Simulation summary

DFT-LDA predicts that monoclinic AuGeTe4 in C2/m, no. 12 ((010) biaxial strain, ε = +2.4%) has a mean density of states in a window of roughly ±0.2 eV centred on E_F of 0.539 states/eV per atom. MACE-MPA-0 (machine-learned potential) gives In3GaP3As in Amm2 a mean atomic volume of 26 Å^3/atom.